Simulation summary

Compound; System; Method; Remark; Result
CH3 adsorbed on Al/Rh-terminated RhAl(110) precovered with 15.8 Rh per nm²; 1.01 nm² cell; r²SCAN+rVV10//rev-vdW-DF2; the same calculation in rev-vdW-DF2 missed its lab check on clean surfaces; "E_ads (negative if bound) -2.44 eV; change in adsorption energy relative to the clean surface (positive = weaker binding) -0.53 eV"
adsorbate-free Mo (110) facet; "surface Mo atom (bonded to 10 Mo, and to Cl of the adsorbate; level with the adsorbate-free surface's top heavy atom; one of 3 alike) beside reacted SiH3Cl (split into SiH2 (on Mo), H (on Mo) and Cl (on Mo)), adsorbate coverage of 0.89 per nm²"; r²SCAN ΔSCF on r²SCAN+rVV10 geometries; "its lab check passed, but had no case like this; other products may be lower"; "Mo 3d5/2 binding energy (referenced to the Fermi level, calibrated to one measured line) 227.73 eV; XPS chemical shift of Mo 3d5/2 from the substrate component -0.17 eV; initial-state contribution to the Mo 3d5/2 core-level shift relative to the substrate peak 0.00 eV; final-state term of ΔE_B(Mo 3d5/2) relative to the substrate peak -0.17 eV"
non-crystalline In–Ga–Zn oxide with [In]:[Ga]:[Zn] = 3:2:1; "O atom (bonded to 2 In and 1 Ga; 3.34 Å from the defect) at interstitial H (charge -1; as H on metal; nearest metals Zn at 1.7 Å, In at 2.0 Å, Ga at 3.0 Å, In at 3.3 Å and Zn at 3.4 Å)"; HSE06 on r²SCAN geometries; "such values missed their lab check; a learned potential made the glass; usually not the lowest form at this charge; includes a lasting rearrangement of the glass"; ¹⁷O quadrupole coupling C_Q (eQV_zz/h) 6.35 MHz
(111) CdF2; reaction Cd(acac)* + F* + Hacac(g) → Cd(acac)2* + HF(g) at a top Cd atom (originally bonded to 7 F), periodic surface cell, 1.50 nm² in area; HSE06-D3(BJ)//r²SCAN+rVV10; not checked against measurements; reaction energy for uptake of the ligand 0.06 eV
amorphous oxide of In and Zn in the atomic ratio 1:2; In atom (bonded to 6 O at 2.15 to 2.38 Å), non-defective cell, melt-quench realization 4; r²SCAN with semicore states; "such values missed their lab check, which had only other elements; a learned potential made the glass"; ¹¹⁵In quadrupole coupling C_Q (eQV_zz/h) -108 MHz
amorphous In-Ga-Zn oxide (In:Ga:Zn = 1:1:2); "O atom (bonded to 3 Zn; 3.38 Å from the defect) at an O vacancy with one H 2.4 Å away (charge -1; as H on metal; the missing O was bonded to 1 In, 1 Ga and 2 Zn; the metals nearest to the vacant site are Zn at 1.5 Å, Zn at 1.6 Å, In at 2.0 Å, Ga at 3.0 Å and Ga at 3.6 Å)"; HSE06 on r²SCAN geometries; "such values missed their lab check; a learned potential made the glass; it may ionize in a larger cell; metals trap two of the electrons, and in HSE06 such forms are almost never as stable as charge +1; includes a lasting rearrangement of the glass"; ¹⁷O quadrupole coupling C_Q (eQV_zz/h) 4.80 MHz
reaction Mo(cyclo[CCHCHCHCHCH])* → Mo* + cyclo[CCHCHCHCHCH]* on Mo/Si-terminated tetragonal MoSi2(110); -; RPBE//rev-vdW-DF2; DFT didn't follow the whole path; transition-state energy relative to the adsorbed reactant 1.81 eV
tetragonal (P42/nmc) ZrO2:Tb with Tb at a cation-site fraction of 12.5% and compensating V_O at an O-site fraction of 3.12%; fully relaxed, single Zr28Tb4O62 SQS; DFT-PBEsol; not checked against measurements; average ion-clamped dielectric constant ε_∞ 5.42